DFT results

Task: estimate the PBE+D3(BJ) result for ordered MoSe0.5Te1.5 (space group #156).
Answer: volume 23 A^3/atom